Simulation summary

* cubic K2NaAs (potassium sodium arsenide) (F-43m): PET-OMat-S (machine-learned potential) G_VRH 4.06 GPa, Hill Young's modulus E_H 11.27 GPa, c11 23.38 GPa, c12 12.97 GPa, c44 3.44 GPa, VRH Poisson's ratio 0.386